compound	case	functional	remark	net Bader charge of the copper atom in the ground state [e]	Bader atomic charge q(Cu) in the core-hole final state, hole charge counted [e]
bare Cu(111)	surface Cu atom (bonded to 9 Cu, and to C of the adsorbate; level with the adsorbate-free surface's top heavy atom) beside intact adsorbed dicobalt hexacarbonyl tert-butylacetylene, coverage 0.67 per nm²	r2SCAN on r2SCAN+rVV10 geometries	partly dissociated, with a bond stretched by over 18%	0.11	0.61